Computed values

ligand redistribution HfH$_2$Cl$_2$(g) + SiH$_4$(g) → HfH$_3$Cl(g) + SiH$_3$Cl(g) / ωB97X-D3(BJ) / Hf-H bond length in the first product (bond formed by the reaction) 1.85 Å / MBO(Hf–H) for the new bond in the first product 0.97 / q$_{Hirshfeld}$(Hf) in product 1 0.72 e / Si-Cl bond length in the second product (bond formed by the reaction) 2.05 Å / Mayer bond index for the Si-Cl bond formed in the second product 1.13 / q$_{Hirshfeld}$(Si) in product 2 0.34 e